Calculated properties

At the optPBE-vdW level, MnAl in Pm-3m (+1.6% biaxial strain in the (110) plane) shows a lowest zone-center optical phonon frequency (negative if imaginary) of 297.0 1/cm.
At the PBEsol+SOC level, hexagonal SnCo3CaGe in P-6m2, No. 187 (in the CaRh3SnGe lattice) (remark: doubtful) shows a net magnetization of 0.07 Bohr magnetons per atom.
According to r²SCAN, monoclinic Ca6S5Te in C2/m, No. 12 (remark: without LO-TO splitting) has a maximum zone-center phonon frequency (no LO-TO splitting) of 278 1/cm.
According to HSE06+BSE, trigonal HfSrP2O8 in P-3m1, No. 164 has a binding energy E_b of the lowest-energy direct exciton of 0.916 eV and a n at 589 nm including e–h interaction of 1.805.